Crystal & Symmetry & Functional & Bulk modulus K [GPa] \\
\hline
Hf4Zr3Al & P-6m2 & SevenNet-0 (machine-learned potential) & 99 \\
CdZnGeO₄ & #51 & GGA-PBEsol & 157 \\